DFT results

Q: What does r2SCAN, Reuss's bound at 300 K give for Zr2SnC MAX phase (P63/mmc)?
A: The Reuss bulk modulus at 300 K by r2SCAN is 131.3 GPa.

Task: estimate the r2SCAN, Reuss's bound at 300 K result for beta-Sr2SiO4 (P21/c).
Answer: Reuss bulk modulus at 300 K by r2SCAN 86.9 GPa

Q: What does r2SCAN, Reuss's bound at 300 K give for tetragonal SrPrCoO₄ (I4mm, No. 107)?
A: The Reuss bulk modulus at 300 K by r2SCAN is 157.8 GPa.

Task: estimate the r2SCAN, Reuss's bound at 300 K result for tetragonal cadmium diphosphide.
Answer: Reuss bulk modulus at 300 K by r2SCAN 60.1 GPa

Task: estimate the r2SCAN, Reuss's bound at 300 K result for Ruddlesden–Popper Ba₃Zr₂O₇.
Answer: Reuss bulk modulus at 300 K by r2SCAN 124.2 GPa